Simulation summary

anisotropic Eliashberg theory in r2SCAN predicts that TaH2 (space group Fm-3m) has a Tc (anisotropic Eliashberg, r2SCAN) of 7.7 K.